Calculated properties

Crystal	Symmetry	Method	Bare plasma frequency ωpl [eV]	Fermi velocity vF (rms) [×10⁵ m/s]	Bulk resistivity × electron mean free path [×10⁻¹⁶ Ω m²]	Minimum plasma frequency [eV]	Largest intraband plasma frequency [eV]	ρ0λ along the best axis [×10⁻¹⁶ Ω m²]
Ca3Pd5Zn2	P4/mbm	r²SCAN	4.37	5.79	16.2	3.84	5.27	12.5
Zr2Co2Ga	Immm	r²SCAN	3.81	3.67	13.6	2.94	4.37	10.9
La2Mg3Ag9	C222	r²SCAN	3.71	4.84	19.0	3.50	3.97	16.2
Y3RhCu2	P4/mmm	r²SCAN	4.46	4.83	13.3	3.56	4.85	11.4